DFT results

Compound & Symmetry & Theory & Enthalpy of formation [eV per atom] \\
\hline
MgBeSi$_2$P$_4$ & No. 121 & r2SCAN+rVV10 & -0.4 \\